{"formula": "Ga5PAs2Sb2", "sg": "Cm", "xc": "HSE06 hybrid DFT", "calculated band gap E_g [eV]": 0.89}
{"formula": "tetragonal ordered LaSb2O4Br0.5Cl0.5", "sg": "I4/mmm", "xc": "TM", "calculated band gap E_g [eV]": 0.57}